Calculated properties

compound & space group & case & theory & remark & result \\
\hline
Au$_{3}$V & I4/mmm & - & r2SCAN & not the ground state & magnetic moment 0.66 μB/atom \\
CuPSe & Pnma & - & HSE12s & - & calculated E$_{gap}$ 0.00 eV \\
NiPt$_{7}$ & Fm-3m & ε$_{biax}$ = -1% in the (001) plane & PBEsol & doubtful & magnetic moment 0.23 μB/atom \\
Ac4N2Te3 & C2/m & - & PBEsol & - & bulk modulus B$_{0}$ 43 GPa \\